* K2Li4BiSb (potassium lithium bismuth antimonide) [Pmm2]: r2SCAN (remark: without LO-TO splitting) highest phonon wavenumber at q = 0 (without LO–TO splitting) 392 cm⁻¹
* Y2Ga2AlN5 [R-3m]: MGGAC electron effective mass 0.39 m₀
* PbSi4C [Imm2], under uniaxial strain of -3.6% in the [010] direction: PET-OMat-S (machine-learned potential) cell volume per atom 19.2 Å³/atom
* NaBrF2 [P6_3/mmc], uniaxial [0001] strain of -1.5%, laterally clamped: rSCAN E(ε) − E(0) 2.008 meV atom⁻¹, applied uniaxial stress (σ > 0 for tension) -1.194 GPa
* FrAuSe (francium gold selenide) [Cmcm]: r²SCAN+D3(BJ)-ATM low-frequency dielectric constant 7.2
* L21 ScCo2Sn: PBEsol (remark: without LO-TO splitting) highest phonon wavenumber at q = 0 (without LO–TO splitting) 266 cm⁻¹
* LuScSe2O6F2 [Pm]: HSE06 maximum zone-centre vibrational frequency of the computational cell 907.6 cm⁻¹
* Ta3Mo5 intermetallic [Im-3m]: PBEsol density of states within about 0.2 eV of the Fermi energy 0.498 states/eV per atom, G_Hill 101.2 GPa, polycrystalline Young's modulus (Hill) 268.3 GPa, elastic modulus C11 442.9 GPa, elastic modulus C12 163.4 GPa, elastic modulus C44 81.37 GPa
* ZnAlBO4 [I-4]: LDA (VWN) theoretical VBM–CBM gap 4.00 eV
* ordered Sn0.6Ge0.4S2 [P-3m1], under biaxial strain of -0.8% in the (0001) plane: r²SCAN+rVV10 cell volume per atom 21.5 Å³/atom
* ordered K0.5Li0.5CuBr2 [I222], uniaxial [010] strain of +1%, laterally clamped: PBEsol+D3 (remark: without LO-TO splitting) highest phonon wavenumber at q = 0 (without LO–TO splitting) 351 cm⁻¹
* ordered Mg0.4Cd0.6Se0.2Te0.8 [R3m], +2.4% biaxial strain in (10-10), no Poisson relaxation: HSE06 (remark: without LO-TO splitting) highest phonon wavenumber at q = 0 (without LO–TO splitting) 283 cm⁻¹